Calculated properties

## V<sub>8</sub>Hg (No. 139)
DFT-PBEsol results
DOS near E<sub>F</sub> (about ±0.2 eV): 1.186 states/eV per atom

## TiPtNiGa (No. 216)
DFT-r2SCAN results
DOS near E<sub>F</sub> (about ±0.2 eV): 0.771 states/eV per atom
average Fermi velocity: 3.053 10⁵ m/s

## AuCu<sub>2</sub>Li (No. 119), +2.4% biaxial strain in the (110) plane
DFT (LDA) results
DOS near E<sub>F</sub> (about ±0.2 eV): 0.266 states/eV per atom
average Fermi velocity: 9.716 10⁵ m/s

## iron monoboride (No. 187)
mTASK results
DOS near E<sub>F</sub> (about ±0.2 eV): 0.378 states/eV per atom
average Fermi velocity: 4.183 10⁵ m/s